{"compound": "Si₇C₃Ge₄", "space_group": "P1", "system": "Sn on the Si site (site 6 of 7), 1 in 14", "method": "mBEEF", "remark": "doubtful: it includes the strain energy of another functional's geometry", "substitution energy [eV]": 0.57}
{"compound": "Sn₃S₄Se₂", "space_group": "R3", "system": "2D sheet, 3 layers", "method": "DFT-LDA", "electron effective mass [m_e]": 0.46}
{"compound": "WSi3C4", "space_group": "Cm", "system": "(010) surface, 7.7 Å film", "method": "SG4", "remark": "doubtful: it includes the strain energy of another functional's geometry", "surface energy [J/m2]": 2.23}
{"compound": "MoPd4", "space_group": "I4/m", "system": "neutral Mo-on-Pd antisite, 30-atom cell, Mo-rich", "method": "hybrid DFT (HSE06)", "remark": "doubtful: it includes the strain energy of another functional's geometry", "formation energy [eV]": 0.43}
{"compound": "intermetallic Fe₃PtNi₃", "space_group": "I4mm", "method": "DFT (PBEsol)", "remark": "doubtful: it relaxed to a cell whose proportions differ from the given one's by over 8%", "magnetic moment [μB/atom]": 1.43}
{"compound": "stannite-type Cu₂CdGeTe₄", "system": "In on the Cd site, 1 in 5", "method": "DFT (r2SCAN)", "remark": "doubtful", "substitution energy [eV]": 0.32}
{"compound": "Ti₂Nb₂CN₃", "space_group": "P4/mmm", "system": "neutral C-on-N antisite defect (next to 2 Nb and 4 Ti), 32-atom cell, from the pure elements", "method": "hybrid DFT (HSE06)", "remark": "doubtful: it includes the strain energy of another functional's geometry", "formation energy [eV]": 0.89}
{"compound": "SrMn₂C₂ (strontium manganese carbide)", "space_group": "I4/mmm", "system": "(100) slab, 3.5 Å film", "method": "DFT (r2SCAN)", "mean distance to the nearest neighbour [Å]": 2.072, "distance between the film's outermost nuclei [Å]": 1.949, "shortest distance between two atoms [Å]": 1.847}
{"compound": "Sb₂SnTe₄Se", "space_group": "P1", "method": "rev-vdW-DF2", "energy of mixing from Sb2SnSe5 and Sb2SnTe5 in the P1 structure [meV/atom]": -14.72}
{"compound": "Sc₂NiAs (scandium nickel arsenide)", "space_group": "Amm2", "method": "r2SCAN+rVV10", "volume [Å³/atom]": 17.5}
{"compound": "zinc-blende CdSe", "space_group": "F-43m", "system": "(110) surface, 10.8 Å film", "method": "DFT (r2SCAN)", "electron affinity [eV]": 4.31, "observed": "CdSe (P63mc): electron affinity 4.95 eV (approximate value)"}
{"compound": "Cs₂TcBr₆ (cesium technetium bromide)", "space_group": "Fm3̄m", "system": "(110) slab, 3.7 Å film", "method": "DFT (r2SCAN)", "surface energy [J/m2]": 0.14}
{"compound": "intermetallic MgSc₂Au₄In", "space_group": "R3̄m", "method": "DFT (r2SCAN)", "density of states within about 0.4 eV of the Fermi level [states/eV per atom]": 0.448}
{"compound": "Zn2SiO4", "space_group": "I-42d", "method": "BEEF-vdW", "computed widest gap near the Fermi level [eV]": 3.036, "computed gap between filled and empty levels [eV]": 3.036, "observed": "Zn2SiO4 (willemite, R-3): band gap 5.4 eV"}
{"compound": "YSc₄InN₆ (yttrium scandium indium nitride)", "space_group": "Pm", "system": "Zr on the Sc site (site 2 of 4), 1 in 16", "method": "DFT (r2SCAN)", "lattice constant a [Å]": 5.650, "lattice constant b [Å]": 3.255, "lattice constant c [Å]": 7.935, "mean distance from the doped site to its 6 nearest neighbours [Å]": 2.250, "change in volume per atom [%]": 0.155}
{"compound": "intermetallic Hf₅NbRu₆", "space_group": "Immm", "system": "neutral Hf vacancy (site 2 of 3), 24-atom cell, from the pure elements", "method": "SevenNet-l3i5 (machine-learned potential)", "formation energy [eV]": 2.53}